Simulation summary

formula	space group	theory	formation energy per atom [eV atom⁻¹]
NbZr2CN2	Imm2	PET-OMAD-S (machine-learned potential)	-1.47